Simulation summary

a shorted capacitor of polar (Pca21) Hf0.5Zr0.5O2 (111) between Co(0001) electrodes, 6 cation planes thick, ordered alloy, hcp Co strained to fit the film, abrupt single-domain model, polarization counted from cubic fluorite
functional: PBEsol on r2SCAN+rVV10 geometries
remark: the same calculation in HSE06 missed its lab check
electron injection barrier at the electrode from which the polarization points away: 1.38 eV
EC − EF at the interface that the polarisation points towards: 1.37 eV
Φp (P pointing away from the interface): 2.64 eV
Schottky barrier for holes ΦBp (P toward the contact): 2.65 eV

a shorted capacitor of wurtzite GaN (0001) between Ti-ended TiB2(0001) electrodes, 8 cation planes thick, AlB2-type TiB2 strained to fit the film, abrupt single-domain model
functional: HSE06 band edges on the r2SCAN+rVV10 line-up
remark: this method missed its lab check; the electrode is strained by up to 5.2%; carriers spilled into the film in r2SCAN+rVV10, so barriers and fields reflect a pinned band edge, not the interface; in GaN, electron barriers came out too high and hole barriers too low
electron injection barrier at the electrode from which the polarization points away: 0.28 eV
EC − EF at the interface that the polarisation points towards: 1.35 eV
Φp (P pointing away from the interface): 2.96 eV
Schottky barrier for holes ΦBp (P toward the contact): 1.88 eV

a shorted capacitor of tetragonal (P42/nmc) Hf0.5Zr0.5O2 (100) between Mo(110) electrodes, 8 cation planes thick, ordered alloy, clamped to the polar phase's lattice, pseudocubic indices, fourfold axis in the plane along the polar phase's long axis, bcc Mo strained to fit the film, abrupt single-domain model
functional: PBEsol with a finer k-mesh on r2SCAN+rVV10 geometries
remark: the same calculation in HSE06 missed its lab check
Schottky barrier for electrons, averaged over the two electrodes: 0.95 eV
hole injection barrier averaged over the top and bottom electrodes: 3.25 eV

short-circuited TiN(111)/Hf0.5Zr0.5O2(001)/TiN(111) capacitor with a polar Pca2_1 film and Ti-terminated electrodes, 8 cation planes thick, ordered alloy, rock-salt TiN strained to fit the film, abrupt single-domain model, polarization counted from cubic fluorite, with 1/2 O removed for each outermost cation at its top interface, polarized toward the top interface
functional: LDA on r2SCAN+rVV10 geometries
remark: the same calculation in HSE06 missed its lab check; the film became distorted at an interface
electron injection barrier at the electrode from which the polarization points away: 0.67 eV
EC − EF at the interface that the polarisation points towards: 0.51 eV
Φp (P pointing away from the interface): 3.30 eV
Schottky barrier for holes ΦBp (P toward the contact): 3.46 eV

shorted BaTiO3-based FeCAP (P4mm phase, (001) orientation) with Pt(001) electrodes, 17 cation planes thick, ending in BaO, fcc Pt strained to fit the film, abrupt single-domain model
functional: PBEsol on r2SCAN+rVV10 geometries
remark: the same calculation in HSE06 missed its lab check
electron injection barrier at the electrode from which the polarization points away: 0.47 eV
EC − EF at the interface that the polarisation points towards: 0.87 eV
Φp (P pointing away from the interface): 1.37 eV
Schottky barrier for holes ΦBp (P toward the contact): 0.96 eV

shorted Al0.67Sc0.33N thin-film capacitor (wurtzite structure, (0001) orientation) with ZrB2(0001) electrodes terminated by zirconium, 8 cation planes thick, ordered alloy with zigzag chains of the rarer cation, AlB2-type ZrB2 strained to fit the film, abrupt single-domain model
functional: RPBE on r2SCAN+rVV10 geometries
remark: the same calculation in HSE06 missed its lab check; carriers spilled into the film in r2SCAN+rVV10, so barriers and fields reflect a pinned band edge, not the interface
electron injection barrier at the electrode from which the polarization points away: -0.35 eV
EC − EF at the interface that the polarisation points towards: 1.05 eV
Φp (P pointing away from the interface): 3.44 eV
Schottky barrier for holes ΦBp (P toward the contact): 2.04 eV

a shorted capacitor of wurtzite Ga0.67Sc0.33N (0001) between Pt(111) electrodes, 8 cation planes thick, ordered alloy with zigzag chains of the rarer cation, fcc Pt strained to fit the film, abrupt single-domain model
functional: spin-polarized r2SCAN+rVV10 on geometries relaxed without spin
remark: the same calculation in HSE06 missed its lab check
electron injection barrier at the electrode from which the polarization points away: 2.13 eV
EC − EF at the interface that the polarisation points towards: 2.40 eV
Φp (P pointing away from the interface): 1.36 eV
Schottky barrier for holes ΦBp (P toward the contact): 1.09 eV

w-GaN(0001) capacitor (Al(111) electrodes, shorted, V = 0), 8 cation planes thick, fcc Al strained to fit the film, single domain
functional: LDA on r2SCAN+rVV10 geometries
remark: the same calculation in HSE06 missed its lab check; an electrode reconstructed; an interface reacted; sensitive to the k-mesh; in GaN, electron barriers came out too high and hole barriers too low
electron injection barrier at the electrode from which the polarization points away: 0.47 eV
EC − EF at the interface that the polarisation points towards: 0.61 eV
Φp (P pointing away from the interface): 1.50 eV
Schottky barrier for holes ΦBp (P toward the contact): 1.37 eV

a shorted capacitor of wurtzite GaN (0001) between Ag(111) electrodes, 8 cation planes thick, fcc Ag strained to fit the film, abrupt single-domain model
functional: r2SCAN+rVV10
remark: the same calculation in HSE06 missed its lab check; in GaN, electron barriers came out too high and hole barriers too low
electron injection barrier at the electrode from which the polarization points away: 1.87 eV
EC − EF at the interface that the polarisation points towards: 1.00 eV
Φp (P pointing away from the interface): 0.48 eV
Schottky barrier for holes ΦBp (P toward the contact): 1.35 eV

MFM capacitor of tetragonal (P4mm) KNbO3 (001) with its Ru-terminated RuAl(001) top and bottom electrodes shorted, 17 cation planes thick, ending in NbO2, CsCl-type RuAl strained to fit the film, abrupt single-domain model
functional: TASK on r2SCAN+rVV10 geometries
remark: the same calculation in HSE06 missed its lab check; the electrode is strained by up to 5.8%; sensitive to the k-mesh; carriers spilled into the film in r2SCAN+rVV10, so barriers and fields reflect a pinned band edge, not the interface
electron injection barrier at the electrode from which the polarization points away: 0.67 eV
EC − EF at the interface that the polarisation points towards: -0.34 eV
Φp (P pointing away from the interface): 1.76 eV
Schottky barrier for holes ΦBp (P toward the contact): 2.78 eV

short-circuited TiN(111)/Al0.67Sc0.33N(0001)/TiN(111) capacitor with a wurtzite film and Ti-terminated electrodes, 8 cation planes thick, ordered alloy with zigzag chains of the rarer cation, rock-salt TiN strained to fit the film, abrupt single-domain model, with 1 N added for each outermost cation at its top interface, polarized toward the top interface
functional: PBEsol with a finer k-mesh on r2SCAN+rVV10 geometries
remark: the same calculation in HSE06 missed its lab check; the electrode is strained by up to 5.6%
electron injection barrier at the electrode from which the polarization points away: 0.48 eV
EC − EF at the interface that the polarisation points towards: 1.75 eV
Φp (P pointing away from the interface): 2.42 eV
Schottky barrier for holes ΦBp (P toward the contact): 1.14 eV

P4mm KNbO3(001) ferroelectric capacitor with VO2-terminated SrVO3(001) top and bottom electrodes in short circuit, 17 cation planes thick, ending in KO, cubic perovskite SrVO3 strained to fit the film, abrupt single-domain model
functional: spin-polarized r2SCAN+rVV10 on geometries relaxed without spin
remark: the same calculation in HSE06 missed its lab check; sensitive to the k-mesh; sensitive to spin; carriers spilled into the film in r2SCAN+rVV10, so barriers and fields reflect a pinned band edge, not the interface
electron injection barrier at the electrode from which the polarization points away: 0.21 eV
EC − EF at the interface that the polarisation points towards: -0.10 eV
Φp (P pointing away from the interface): 1.77 eV
Schottky barrier for holes ΦBp (P toward the contact): 2.08 eV

metal-ferroelectric-metal stack of (001)-oriented Pca2_1 Hf0.5Zr0.5O2 and Rh(001) electrodes at zero bias, 8 cation planes thick, ordered alloy, fcc Rh strained to fit the film, abrupt single-domain model, polarization counted from cubic fluorite
functional: PBEsol on r2SCAN+rVV10 geometries
remark: the same calculation in HSE06 missed its lab check; the electrode is strained by up to 6.2%; an electrode reconstructed
electron injection barrier at the electrode from which the polarization points away: 1.96 eV
EC − EF at the interface that the polarisation points towards: 2.33 eV
Φp (P pointing away from the interface): 2.08 eV
Schottky barrier for holes ΦBp (P toward the contact): 1.71 eV

t-BaTiO3(001) (space group P4mm) between VN(001) electrodes in short circuit, 17 cation planes thick, ending in TiO2, rock-salt VN strained to fit the film, abrupt single-domain model
functional: RPBE on r2SCAN+rVV10 geometries
remark: the same calculation in HSE06 missed its lab check; carriers spilled into the film in r2SCAN+rVV10, so barriers and fields reflect a pinned band edge, not the interface
electron injection barrier at the electrode from which the polarization points away: -0.11 eV
EC − EF at the interface that the polarisation points towards: -0.22 eV
Φp (P pointing away from the interface): 2.02 eV
Schottky barrier for holes ΦBp (P toward the contact): 2.12 eV

a shorted capacitor of wurtzite Al0.67Sc0.33N (0001) between Mo(110) electrodes, 8 cation planes thick, ordered alloy with zigzag chains of the rarer cation, bcc Mo strained to fit the film, abrupt single-domain model
functional: TASK on r2SCAN+rVV10 geometries
remark: the same calculation in HSE06 missed its lab check
electron injection barrier at the electrode from which the polarization points away: 1.39 eV
EC − EF at the interface that the polarisation points towards: 1.78 eV
Φp (P pointing away from the interface): 2.60 eV
Schottky barrier for holes ΦBp (P toward the contact): 2.20 eV

w-Zn0.67Mg0.33O(0001) capacitor (Ir(111) electrodes, shorted, V = 0), 8 cation planes thick, ordered alloy with zigzag chains of the rarer cation, fcc Ir strained to fit the film, abrupt single-domain model
functional: RPBE on r2SCAN+rVV10 geometries
remark: the same calculation in HSE06 missed its lab check; a band edge is near the Fermi level in r2SCAN+rVV10, so carriers may spill into the film
electron injection barrier at the electrode from which the polarization points away: -0.08 eV
EC − EF at the interface that the polarisation points towards: 0.81 eV
Φp (P pointing away from the interface): 1.90 eV
Schottky barrier for holes ΦBp (P toward the contact): 1.02 eV

short-circuited NbN(111)/HfO2(001)/NbN(111) capacitor with a polar Pca2_1 film and Nb-terminated electrodes, 8 cation planes thick, rock-salt NbN strained to fit the film, abrupt single-domain model, polarization counted from cubic fluorite
functional: HSE06 band edges on the r2SCAN+rVV10 line-up
remark: this method missed its lab check
electron injection barrier at the electrode from which the polarization points away: 1.82 eV
EC − EF at the interface that the polarisation points towards: 2.46 eV
Φp (P pointing away from the interface): 4.36 eV
Schottky barrier for holes ΦBp (P toward the contact): 3.72 eV

short-circuited Ti(0001)/Pca2_1-ZrO2(111)/Ti(0001) heterostructure, 6 cation planes thick, hcp Ti strained to fit the film, single domain, polarization counted from cubic fluorite
functional: LDA on r2SCAN+rVV10 geometries
remark: the same calculation in HSE06 missed its lab check; the electrode is strained by up to 7.4%; an electrode reconstructed; an interface reacted
electron injection barrier at the electrode from which the polarization points away: 0.72 eV
EC − EF at the interface that the polarisation points towards: 0.79 eV
Φp (P pointing away from the interface): 3.05 eV
Schottky barrier for holes ΦBp (P toward the contact): 2.97 eV

a shorted capacitor of polar (Pca21) HfO2 (001) between Si-ended CoSi2(001) electrodes, 8 cation planes thick, fluorite-type CoSi2 strained to fit the film, abrupt single-domain model, polarization counted from cubic fluorite
functional: RPBE on r2SCAN+rVV10 geometries
remark: the same calculation in HSE06 missed its lab check; the electrode is strained by up to 5.6%
electron injection barrier at the electrode from which the polarization points away: 1.75 eV
EC − EF at the interface that the polarisation points towards: 1.66 eV
Φp (P pointing away from the interface): 2.78 eV
Schottky barrier for holes ΦBp (P toward the contact): 2.88 eV

shorted PbTiO3-based FeCAP (P4mm phase, (001) orientation) with Pt(001) electrodes, 17 cation planes thick, ending in PbO, at -1% biaxial strain, fcc Pt strained to fit the film, abrupt single-domain model
functional: LDA on r2SCAN+rVV10 geometries
remark: the same calculation in HSE06 missed its lab check
electron injection barrier at the electrode from which the polarization points away: 1.12 eV
EC − EF at the interface that the polarisation points towards: 0.71 eV
Φp (P pointing away from the interface): 0.52 eV
Schottky barrier for holes ΦBp (P toward the contact): 0.93 eV

short-circuited TiN(111)/Ga0.67Sc0.33N(0001)/TiN(111) capacitor with a wurtzite film and Ti-terminated electrodes, 8 cation planes thick, ordered alloy with zigzag chains of the rarer cation, rock-salt TiN strained to fit the film, single domain
functional: PBEsol with a finer k-mesh on r2SCAN+rVV10 geometries
remark: the same calculation in HSE06 missed its lab check; an interface reacted
electron injection barrier at the electrode from which the polarization points away: 1.13 eV
EC − EF at the interface that the polarisation points towards: 0.46 eV
Φp (P pointing away from the interface): 1.87 eV
Schottky barrier for holes ΦBp (P toward the contact): 2.55 eV

CoSi2(001)/Pca2_1-Hf0.5Zr0.5O2(001)/CoSi2(001) junction in short circuit with Si termination of both electrodes, 16 cation planes thick, ordered alloy, fluorite-type CoSi2 strained to fit the film, abrupt single-domain model, polarization counted from cubic fluorite
functional: RPBE on r2SCAN+rVV10 geometries
remark: the same calculation in HSE06 missed its lab check; the electrode is strained by up to 5.1%
electron injection barrier at the electrode from which the polarization points away: 1.37 eV
EC − EF at the interface that the polarisation points towards: 1.35 eV
Φp (P pointing away from the interface): 2.76 eV
Schottky barrier for holes ΦBp (P toward the contact): 2.78 eV

SrRuO3(001)/wz-AlN(0001)/SrRuO3(001) heterostructure in short circuit with RuO2 electrode termination at both interfaces, 8 cation planes thick, cubic perovskite SrRuO3 strained to fit the film, single domain
functional: TASK on r2SCAN+rVV10 geometries
remark: the same calculation in HSE06 missed its lab check; an electrode reconstructed; an interface reacted; sensitive to spin
electron injection barrier at the electrode from which the polarization points away: 4.12 eV
EC − EF at the interface that the polarisation points towards: 3.19 eV
Φp (P pointing away from the interface): 1.87 eV
Schottky barrier for holes ΦBp (P toward the contact): 2.79 eV

a shorted capacitor of polar (Pca21) HfO2 (111) between Mo-ended MoN(0001) electrodes, 6 cation planes thick, NiAs-type MoN strained to fit the film, abrupt single-domain model, polarization counted from cubic fluorite
functional: RPBE on r2SCAN+rVV10 geometries
remark: the same calculation in HSE06 missed its lab check; the electrode is strained by up to 5.9%
electron injection barrier at the electrode from which the polarization points away: 1.56 eV
EC − EF at the interface that the polarisation points towards: 1.47 eV
Φp (P pointing away from the interface): 2.98 eV
Schottky barrier for holes ΦBp (P toward the contact): 3.08 eV

ferroelectric orthorhombic (Pca2_1) ZrO2(001) sandwiched between RhAl(110) electrodes under short-circuit conditions, 8 cation planes thick, CsCl-type RhAl strained to fit the film, abrupt single-domain model, polarization counted from cubic fluorite
functional: HSE06 band edges on the r2SCAN+rVV10 line-up
remark: this method missed its lab check
electron injection barrier at the electrode from which the polarization points away: 2.05 eV
EC − EF at the interface that the polarisation points towards: 2.29 eV
Φp (P pointing away from the interface): 3.50 eV
Schottky barrier for holes ΦBp (P toward the contact): 3.26 eV

short-circuited TiC(111)/Hf0.5Zr0.5O2(001)/TiC(111) capacitor with a polar Pca2_1 film and C-terminated electrodes, 8 cation planes thick, ordered alloy, rock-salt TiC strained to fit the film, single domain, polarization counted from cubic fluorite
functional: PBEsol on r2SCAN+rVV10 geometries
remark: the same calculation in HSE06 missed its lab check; an electrode reconstructed; an interface reacted
electron injection barrier at the electrode from which the polarization points away: 1.74 eV
EC − EF at the interface that the polarisation points towards: 1.95 eV
Φp (P pointing away from the interface): 2.35 eV
Schottky barrier for holes ΦBp (P toward the contact): 2.14 eV

a shorted capacitor of tetragonal (P4mm) PbTiO3 (001) between RuO2-ended SrRuO3(001) electrodes, 17 cation planes thick, ending in PbO, at -1% biaxial strain, cubic perovskite SrRuO3 strained to fit the film, abrupt single-domain model
functional: RPBE on r2SCAN+rVV10 geometries
remark: the same calculation in HSE06 missed its lab check; sensitive to spin; carriers spilled into the film in r2SCAN+rVV10, so barriers and fields reflect a pinned band edge, not the interface
electron injection barrier at the electrode from which the polarization points away: 1.18 eV
EC − EF at the interface that the polarisation points towards: -0.20 eV
Φp (P pointing away from the interface): 0.56 eV
Schottky barrier for holes ΦBp (P toward the contact): 1.94 eV

w-Al0.75Sc0.25N(0001) capacitor (Mo(110) electrodes, shorted, V = 0), 8 cation planes thick, ordered alloy with zigzag chains of the rarer cation, bcc Mo strained to fit the film, abrupt single-domain model
functional: PBEsol on r2SCAN+rVV10 geometries
remark: the same calculation in HSE06 missed its lab check; the electrode is strained by up to 6.3%
electron injection barrier at the electrode from which the polarization points away: 1.18 eV
EC − EF at the interface that the polarisation points towards: 1.92 eV
Φp (P pointing away from the interface): 2.48 eV
Schottky barrier for holes ΦBp (P toward the contact): 1.74 eV

short-circuited capacitor of tetragonal P42/nmc ZrO2(100) with Ti-terminated TiN(111) electrodes, 8 cation planes thick, clamped to the polar phase's lattice, pseudocubic indices, fourfold axis in the plane along the polar phase's long axis, rock-salt TiN strained to fit the film, abrupt single-domain model
functional: HSE06 band edges on the r2SCAN+rVV10 line-up
remark: this method missed its lab check; a band edge is near the Fermi level in r2SCAN+rVV10, so carriers may spill into the film
Schottky barrier for electrons, averaged over the two electrodes: 0.71 eV
hole injection barrier averaged over the top and bottom electrodes: 5.05 eV

MFM capacitor of tetragonal (P4mm) KNbO3 (001) with its Ir-terminated IrAl(001) top and bottom electrodes shorted, 17 cation planes thick, ending in KO, CsCl-type IrAl strained to fit the film, abrupt single-domain model
functional: TASK on r2SCAN+rVV10 geometries
remark: the same calculation in HSE06 missed its lab check; the electrode is strained by up to 6.1%; sensitive to the k-mesh; carriers spilled into the film in r2SCAN+rVV10, so barriers and fields reflect a pinned band edge, not the interface
electron injection barrier at the electrode from which the polarization points away: 0.68 eV
EC − EF at the interface that the polarisation points towards: -0.27 eV
Φp (P pointing away from the interface): 1.76 eV
Schottky barrier for holes ΦBp (P toward the contact): 2.71 eV

P4mm PbZr0.5Ti0.5O3(001) ferroelectric capacitor with MoO2-terminated SrMoO3(001) top and bottom electrodes in short circuit, 17 cation planes thick, ending in PbO, ordered alloy, cubic perovskite SrMoO3 strained to fit the film, abrupt single-domain model
functional: PBEsol on r2SCAN+rVV10 geometries
remark: the same calculation in HSE06 missed its lab check; sensitive to spin; carriers spilled into the film in r2SCAN+rVV10, so barriers and fields reflect a pinned band edge, not the interface
electron injection barrier at the electrode from which the polarization points away: 0.63 eV
EC − EF at the interface that the polarisation points towards: -0.39 eV
Φp (P pointing away from the interface): 1.77 eV
Schottky barrier for holes ΦBp (P toward the contact): 2.80 eV

short-circuited TiC(111)/Al0.67Sc0.33N(0001)/TiC(111) capacitor with a wurtzite film and Ti-terminated electrodes, 8 cation planes thick, ordered alloy with zigzag chains of the rarer cation, rock-salt TiC strained to fit the film, abrupt single-domain model
functional: HSE06 band edges on the r2SCAN+rVV10 line-up
remark: this method missed its lab check; the electrode is strained by up to 7.1%; a band edge is near the Fermi level in r2SCAN+rVV10, so carriers may spill into the film
electron injection barrier at the electrode from which the polarization points away: 0.99 eV
EC − EF at the interface that the polarisation points towards: 0.54 eV
Φp (P pointing away from the interface): 3.13 eV
Schottky barrier for holes ΦBp (P toward the contact): 3.59 eV